Calculated properties

Calculations on an isolated pair of neutral Cu and Rh atoms (lowest electronic state found, spin-unrestricted) with scalar-relativistic r2SCAN yield a number of excess majority-spin electrons at a distance of 0.3 Å of 0.00, a number of excess majority-spin electrons at a distance of 0.35 Å of 0.00, a number of excess majority-spin electrons at a distance of 0.4 Å of 0.00, a number of excess majority-spin electrons at a distance of 0.45 Å of 0.00, a number of excess majority-spin electrons at a distance of 0.6 Å of 0.00 and a number of excess majority-spin electrons at a distance of 0.7 Å of 0.00.
With scalar-relativistic PBE0, we obtain for an isolated pair of neutral Na and Cr atoms (lowest electronic state found, spin-unrestricted) (remark: unlike r2SCAN's) a number of excess majority-spin electrons at a distance of 0.5 Å of 1.
With scalar-relativistic Hartree-Fock, we obtain for an isolated Al⁰–K⁰ atom pair (most stable electronic state found within the spin-unrestricted approach) (remark: unlike r2SCAN's) a number of excess majority-spin electrons at a distance of 1 Å of 0.00.
With scalar-relativistic Hartree-Fock, we obtain for an isolated pair of neutral K and Lu atoms (lowest electronic state found, spin-unrestricted) (remark: unlike r2SCAN's) a number of excess majority-spin electrons at a distance of 1 Å of 6, a number of excess majority-spin electrons at a distance of 1.1 Å of 6, a number of excess majority-spin electrons at a distance of 1.2 Å of 2, a number of excess majority-spin electrons at a distance of 1.3 Å of 2 and a number of excess majority-spin electrons at a distance of 1.4 Å of 2.
With scalar-relativistic Hartree-Fock, we obtain for an isolated As⁰–Ru⁰ atom pair (most stable electronic state found within the spin-unrestricted approach) (remark: unlike r2SCAN's) a number of excess majority-spin electrons at a distance of 1.8 Å of 5 and a number of excess majority-spin electrons at a distance of 2 Å of 5.
With scalar-relativistic MP2, we obtain for an isolated Na⁰–P⁰ atom pair (most stable electronic state found within the spin-unrestricted approach) (remark: unlike r2SCAN's) a number of excess majority-spin electrons at a distance of 0.15 Å of 0.00 and a number of excess majority-spin electrons at a distance of 1.6 Å of 0.00.
Calculations on an isolated Mg⁰–Cu⁰ atom pair (most stable electronic state found within the spin-unrestricted approach) with scalar-relativistic Hartree-Fock (remark: unlike r2SCAN's) yield a number of excess majority-spin electrons at a distance of 0.9 Å of 3.
With scalar-relativistic r2SCAN, we obtain for an isolated Ca⁰–Pt⁰ atom pair (most stable electronic state found within the spin-unrestricted approach) a number of excess majority-spin electrons at a distance of 0.7 Å of 0.00, a number of excess majority-spin electrons at a distance of 0.8 Å of 0.00, a number of excess majority-spin electrons at a distance of 0.9 Å of 0.00, a number of excess majority-spin electrons at a distance of 1 Å of 0.00, a number of excess majority-spin electrons at a distance of 1.1 Å of 0.00 and a number of excess majority-spin electrons at a distance of 1.2 Å of 0.00.
With scalar-relativistic ωB97M-V, we obtain for an isolated Fe⁰–Lu⁰ atom pair (most stable electronic state found within the spin-unrestricted approach) (remark: unlike r2SCAN's) a number of excess majority-spin electrons at a distance of 0.3 Å of 1 and a number of excess majority-spin electrons at a distance of 2 Å of 3.
With scalar-relativistic Hartree-Fock, we obtain for an isolated pair of neutral Cl and Mo atoms (lowest electronic state found, spin-unrestricted) (remark: unlike r2SCAN's) a number of excess majority-spin electrons at a distance of 0.7 Å of 3, a number of excess majority-spin electrons at a distance of 1 Å of 3, a number of excess majority-spin electrons at a distance of 1.1 Å of 3, a number of excess majority-spin electrons at a distance of 1.2 Å of 5 and a number of excess majority-spin electrons at a distance of 1.3 Å of 5.
Calculations on an isolated C⁰–Al⁰ atom pair (most stable electronic state found within the spin-unrestricted approach) with scalar-relativistic r2SCAN yield a number of excess majority-spin electrons at a distance of 1.6 Å of 3.
With scalar-relativistic r2SCAN, we obtain for an isolated pair of neutral Sc and Mn atoms (lowest electronic state found, spin-unrestricted) (remark: spin-contaminated, so the true ground state's may differ) a number of excess majority-spin electrons at a distance of 1.8 Å of 2 and a number of excess majority-spin electrons at a distance of 2 Å of 2.
Calculations on an isolated Be⁰–Zr⁰ atom pair (most stable electronic state found within the spin-unrestricted approach) with scalar-relativistic ωB97M-V (remark: unlike r2SCAN's) yield a number of excess majority-spin electrons at a distance of 0.1 Å of 2, a number of excess majority-spin electrons at a distance of 0.2 Å of 2, a number of excess majority-spin electrons at a distance of 0.4 Å of 0.00 and a number of excess majority-spin electrons at a distance of 1.8 Å of 2.
Calculations on an isolated H⁰–Ge⁰ atom pair (most stable electronic state found within the spin-unrestricted approach) with scalar-relativistic r2SCAN yield a number of excess majority-spin electrons at a distance of 0.6 Å of 3, a number of excess majority-spin electrons at a distance of 0.7 Å of 1, a number of excess majority-spin electrons at a distance of 0.8 Å of 1, a number of excess majority-spin electrons at a distance of 0.9 Å of 1, a number of excess majority-spin electrons at a distance of 1 Å of 1 and a number of excess majority-spin electrons at a distance of 1.1 Å of 1.
With scalar-relativistic r2SCAN, we obtain for an isolated He⁰–Si⁰ atom pair (most stable electronic state found within the spin-unrestricted approach) a number of excess majority-spin electrons at a distance of 0.05 Å of 2, a number of excess majority-spin electrons at a distance of 0.07 Å of 2, a number of excess majority-spin electrons at a distance of 0.1 Å of 2, a number of excess majority-spin electrons at a distance of 0.125 Å of 2, a number of excess majority-spin electrons at a distance of 0.15 Å of 2 and a number of excess majority-spin electrons at a distance of 0.2 Å of 2.
With scalar-relativistic LDA, we obtain for an isolated Co⁰–Os⁰ atom pair (most stable electronic state found within the spin-unrestricted approach) (remark: unlike r2SCAN's) a number of excess majority-spin electrons at a distance of 1 Å of 1 and a number of excess majority-spin electrons at a distance of 1.5 Å of 1.